Task: estimate the LDA result for YSc7N8 [R-3m] (remark: doubtful: it includes the strain energy of another functional's geometry).
Answer: E_f -2.33 eV/atom

Task: estimate the r²SCAN result for RuPd2NiGe2 [P-4m2].
Answer: mean density of states in a window of roughly ±0.4 eV centred on E_F 0.678 states/eV per atom

Task: estimate the LDA result for the (100) surface of Ag2NiSn [P4/nmm] (8.3 Å thin film) (remark: doubtful).
Answer: mean density of states in a window of roughly ±0.2 eV centred on E_F 0.373 states/eV per atom

Task: estimate the r²SCAN result for a neutral O vacancy (site 7 of 10) in Ta3NbO10 [Pm] (28-atom cell).
Answer: calculated maximum bandgap in the neighbourhood of the Fermi energy 2.837 eV and calculated E_gap (HOMO-LUMO) 0.640 eV

Task: estimate the GGA-PBE result for TiTa2Nb2N5 [C2/m].
Answer: mean density of states in a window of roughly ±0.2 eV centred on E_F 0.349 states/eV per atom

Q: What does GFN1-xTB (tight binding) give for Ga2Al2As3P [Fmm2]?
A: The polycrystalline transverse sound velocity is 2.755 km s⁻¹ and the Debye temperature from elastic constants is 324.1 K.

Q: What does GGA-PBEsol give for Ge at the Sn position in ordered Sn0.2Si0.8C [P3m1] (substituted fraction x = 1/4)?
A: The ΔE_sub is -1.81 eV.

Q: What does WC give for the (0001) surface of ruthenium metal (Ru) (17.2 Å thin film) (remark: doubtful: it includes the strain energy of another functional's geometry)?
A: The surface energy is 3.00 J m-2.